First-principles data

Calculations on Hg3Ca3Sb4 (space group I-43d) (temperature: 300) with Boltzmann equation in r²SCAN yield a directionally averaged lattice thermal conductivity κ_L at room temperature from the r2SCAN phonon BTE of 0.26 W/(m·K), a r2SCAN BTE phonon thermal conductivity κ_ph in the direction of poorest heat conduction at room temperature of 0.26 W/(m·K), a κ_L anisotropy (max/min) at room temperature from the r²SCAN phonon BTE of 1.00, an average relative linewidth ⟨Γ/ω⟩ at room temperature from the r2SCAN phonon Boltzmann equation of 7.85 % and a fraction of the phonon thermal conductivity carried by interband tunneling at room temperature (r2SCAN BTE) of 55.73 %.
Calculations on MgO (space group Fm-3m) (temperature: 300, grain: 20) with Boltzmann equation in r²SCAN yield a directionally averaged lattice thermal conductivity κ_L at room temperature from the r2SCAN phonon BTE of 58.26 W/(m·K), a r2SCAN BTE phonon thermal conductivity κ_ph in the direction of poorest heat conduction at room temperature of 58.26 W/(m·K), a κ_L anisotropy (max/min) at room temperature from the r²SCAN phonon BTE of 1.00, an average relative linewidth ⟨Γ/ω⟩ at room temperature from the r2SCAN phonon Boltzmann equation of 0.72 %, a fraction of the phonon thermal conductivity carried by interband tunneling at room temperature (r2SCAN BTE) of 0.40 % and a direction-averaged κ_L (r2SCAN, 300 K, 20 nm grains) of 20.0 W/(m·K). In the lab, it shows a thermal conductivity of 34.3 W/(m K) (ceramic, 293 K, 3-7% porosity).
With Boltzmann equation in r²SCAN, we obtain for GaBP2 (space group P-4m2) (temperature: 300, grain: 20) a directionally averaged lattice thermal conductivity κ_L at room temperature from the r2SCAN phonon BTE of 81.19 W/(m·K), a r2SCAN BTE phonon thermal conductivity κ_ph in the direction of poorest heat conduction at room temperature of 61.23 W/(m·K), a κ_L anisotropy (max/min) at room temperature from the r²SCAN phonon BTE of 1.49, an average relative linewidth ⟨Γ/ω⟩ at room temperature from the r2SCAN phonon Boltzmann equation of 0.32 %, a fraction of the phonon thermal conductivity carried by interband tunneling at room temperature (r2SCAN BTE) of 0.08 % and a direction-averaged κ_L (r2SCAN, 300 K, 20 nm grains) of 11.5 W/(m·K).
Calculations on phenacite-type Ge3N4 (temperature: 300) with Boltzmann equation in r²SCAN yield a directionally averaged lattice thermal conductivity κ_L at room temperature from the r2SCAN phonon BTE of 59.50 W/(m·K), a r2SCAN BTE phonon thermal conductivity κ_ph in the direction of poorest heat conduction at room temperature of 37.17 W/(m·K), a κ_L anisotropy (max/min) at room temperature from the r²SCAN phonon BTE of 2.80, an average relative linewidth ⟨Γ/ω⟩ at room temperature from the r2SCAN phonon Boltzmann equation of 0.22 % and a fraction of the phonon thermal conductivity carried by interband tunneling at room temperature (r2SCAN BTE) of 0.32 %.
With Boltzmann equation in r²SCAN, we obtain for Hf2Ba2Ge3O12 (space group P212121) (temperature: 300) a directionally averaged lattice thermal conductivity κ_L at room temperature from the r2SCAN phonon BTE of 0.97 W/(m·K), a r2SCAN BTE phonon thermal conductivity κ_ph in the direction of poorest heat conduction at room temperature of 0.96 W/(m·K), a κ_L anisotropy (max/min) at room temperature from the r²SCAN phonon BTE of 1.02, a mode-averaged phonon linewidth normalized by frequency at room temperature with the r2SCAN meta-GGA of 3.5 % and a fraction of the phonon thermal conductivity carried by interband tunneling at room temperature (r2SCAN BTE) of 55.20 %.
Calculations on Ga3O4 (space group C2/m) (temperature: 300) with Boltzmann equation in r²SCAN yield a directionally averaged lattice thermal conductivity κ_L at room temperature from the r2SCAN phonon BTE of 14.00 W/(m·K), a lowest directional κ_L at room temperature (r2SCAN) of 6.56 W/(m·K), a κ_L,max/κ_L,min (r2SCAN, 300 K) of 3.5, a mode-averaged phonon linewidth normalized by frequency at room temperature with the r2SCAN meta-GGA of 1.3 % and a fraction of the phonon thermal conductivity carried by interband tunneling at room temperature (r2SCAN BTE) of 2.00 %.
With Boltzmann equation in r²SCAN, we obtain for AlRb5O4 (space group Pnma) (temperature: 300) a directionally averaged lattice thermal conductivity κ_L at room temperature from the r2SCAN phonon BTE of 0.76 W/(m·K), a r2SCAN BTE phonon thermal conductivity κ_ph in the direction of poorest heat conduction at room temperature of 0.65 W/(m·K), a κ_L anisotropy (max/min) at room temperature from the r²SCAN phonon BTE of 1.27, a mode-averaged phonon linewidth normalized by frequency at room temperature with the r2SCAN meta-GGA of 5.3 % and a relative coherence contribution to the lattice thermal conductivity at room temperature (r2SCAN) of 32 %.
Calculations on Al4Mg3Ca3C4O4 (space group R-3m) (temperature: 300, grain: 20) with Boltzmann equation in r²SCAN yield a directionally averaged lattice thermal conductivity κ_L at room temperature from the r2SCAN phonon BTE of 6.36 W/(m·K), a r2SCAN BTE phonon thermal conductivity κ_ph in the direction of poorest heat conduction at room temperature of 5.45 W/(m·K), a κ_L anisotropy (max/min) at room temperature from the r²SCAN phonon BTE of 1.25, an average relative linewidth ⟨Γ/ω⟩ at room temperature from the r2SCAN phonon Boltzmann equation of 2.41 %, a fraction of the phonon thermal conductivity carried by interband tunneling at room temperature (r2SCAN BTE) of 13.21 % and a direction-averaged κ_L (r2SCAN, 300 K, 20 nm grains) of 4.2 W/(m·K).
With Boltzmann equation in r²SCAN, we obtain for Bi3DyPbSi3O13 (space group P63) (temperature: 300) a directionally averaged lattice thermal conductivity κ_L at room temperature from the r2SCAN phonon BTE of 0.93 W/(m·K), a r2SCAN BTE phonon thermal conductivity κ_ph in the direction of poorest heat conduction at room temperature of 0.93 W/(m·K), a κ_L anisotropy (max/min) at room temperature from the r²SCAN phonon BTE of 1.02, a mode-averaged phonon linewidth normalized by frequency at room temperature with the r2SCAN meta-GGA of 5.9 % and a relative coherence contribution to the lattice thermal conductivity at room temperature (r2SCAN) of 59 %.
Calculations on VO (space group Pbcm) (temperature: 300, grain: 20) with Boltzmann equation in r²SCAN (remark: without scattering by spins) yield a directionally averaged lattice thermal conductivity κ_L at room temperature from the r2SCAN phonon BTE of 38.69 W/(m·K), a r2SCAN BTE phonon thermal conductivity κ_ph in the direction of poorest heat conduction at room temperature of 33.16 W/(m·K), a κ_L anisotropy (max/min) at room temperature from the r²SCAN phonon BTE of 1.47 and a direction-averaged κ_L (r2SCAN, 300 K, 20 nm grains) of 9.8 W/(m·K).
With Boltzmann equation in r²SCAN, we obtain for GaO (space group Imm2) (temperature: 300) a directionally averaged lattice thermal conductivity κ_L at room temperature from the r2SCAN phonon BTE of 32.25 W/(m·K), a lowest directional κ_L at room temperature (r2SCAN) of 22.35 W/(m·K), a κ_L,max/κ_L,min (r2SCAN, 300 K) of 1.9, a mode-averaged phonon linewidth normalized by frequency at room temperature with the r2SCAN meta-GGA of 0.8 % and a fraction of the phonon thermal conductivity carried by interband tunneling at room temperature (r2SCAN BTE) of 0.00 %.
Calculations on ScAl2V8B11O33 (space group R32) (temperature: 300) with Boltzmann equation in r²SCAN (remark: without scattering by spins) yield a directionally averaged lattice thermal conductivity κ_L at room temperature from the r2SCAN phonon BTE of 17.07 W/(m·K).
Calculations on GePoO4 (space group I41/a) (temperature: 300) with Boltzmann equation in r²SCAN yield a directionally averaged lattice thermal conductivity κ_L at room temperature from the r2SCAN phonon BTE of 3.51 W/(m·K), a r2SCAN BTE phonon thermal conductivity κ_ph in the direction of poorest heat conduction at room temperature of 2.92 W/(m·K), a κ_L anisotropy (max/min) at room temperature from the r²SCAN phonon BTE of 1.30, an average relative linewidth ⟨Γ/ω⟩ at room temperature from the r2SCAN phonon Boltzmann equation of 2.58 % and a fraction of the phonon thermal conductivity carried by interband tunneling at room temperature (r2SCAN BTE) of 12.58 %.
With Boltzmann equation in r²SCAN+rVV10, we obtain for MgCd3Sb8 (space group C222) (temperature: 300) a directionally averaged lattice thermal conductivity κ_L at room temperature from the r2SCAN phonon BTE of 1.45 W/(m·K), a r2SCAN BTE phonon thermal conductivity κ_ph in the direction of poorest heat conduction at room temperature of 1.15 W/(m·K), a κ_L anisotropy (max/min) at room temperature from the r²SCAN phonon BTE of 1.65, an average relative linewidth ⟨Γ/ω⟩ at room temperature from the r2SCAN phonon Boltzmann equation of 2.30 % and a fraction of the phonon thermal conductivity carried by interband tunneling at room temperature (r2SCAN BTE) of 7.00 %.
With Boltzmann equation in r²SCAN, we obtain for W2ZrN4 (space group Cc) (temperature: 300) a directionally averaged lattice thermal conductivity κ_L at room temperature from the r2SCAN phonon BTE of 26.00 W/(m·K), a r2SCAN BTE phonon thermal conductivity κ_ph in the direction of poorest heat conduction at room temperature of 15.47 W/(m·K), a κ_L anisotropy (max/min) at room temperature from the r²SCAN phonon BTE of 2.24, an average relative linewidth ⟨Γ/ω⟩ at room temperature from the r2SCAN phonon Boltzmann equation of 0.33 % and a fraction of the phonon thermal conductivity carried by interband tunneling at room temperature (r2SCAN BTE) of 0.42 %.
With Boltzmann equation in r²SCAN, we obtain for Zn3MgSb4 (space group P21) (temperature: 300) a directionally averaged lattice thermal conductivity κ_L at room temperature from the r2SCAN phonon BTE of 1.60 W/(m·K), a r2SCAN BTE phonon thermal conductivity κ_ph in the direction of poorest heat conduction at room temperature of 1.52 W/(m·K), a κ_L anisotropy (max/min) at room temperature from the r²SCAN phonon BTE of 1.09, an average relative linewidth ⟨Γ/ω⟩ at room temperature from the r2SCAN phonon Boltzmann equation of 3.86 % and a fraction of the phonon thermal conductivity carried by interband tunneling at room temperature (r2SCAN BTE) of 9.35 %.